First-principles data

We ran transition-state theory on HSE06-D3(BJ)//r2SCAN+rVV10 on MoOCl4 adsorbed on a full inhibitor layer of ethanol (bound by EtOH + OH* → C2H5O* + H2O; 3.4 per nm²) on amorphous SiO2 with 4.1 OH per 100 Å² of surface (A = 1.45 nm² per cell) (remark: not checked against measurements; one patch of a glass that a learned potential made; the slab has a lower form; with estimated vibrations) and found that its Arrhenius activation energy of molecular desorption (400 °C) is 0.64 eV, its log10 of the rate constant of molecular desorption in s⁻¹ (250 °C) is 10.3, its log10 of the rate constant of molecular desorption in s⁻¹ (400 °C) is 11.8 and its log10 of the rate constant of molecular desorption in s⁻¹ (550 °C) is 12.6.